Computed values

Crystal, Space group, Case, Functional, Remark, "Line resistivity at 295 K (5 nm CD, aspect ratio 1) [μΩ·cm]", "Line resistivity at 295 K (10 nm CD, aspect ratio 1) [μΩ·cm]", "Line resistivity at 295 K (20 nm CD, aspect ratio 1) [μΩ·cm]"
LaCu2Si2, I4/mmm, "(101) top surface, current along [010], single crystal with fully diffuse surfaces", r²SCAN + a Boltzmann size-effect model, not checked against measurements; its bulk resistivity comes from a calculation that missed its lab check, 49.0, 30.8, 21.6
tetragonal Lu2Au2In, P4/mbm, "(100)-oriented single crystal, current direction [001], completely diffuse boundary scattering at the surfaces", RPBE + a Boltzmann size-effect model, not checked against measurements; its bulk resistivity comes from a calculation that missed its lab check; the phonons aren't converged; the lattice has imaginary phonons at 295 K in one or more functionals, 29.8, 26.5, 24.8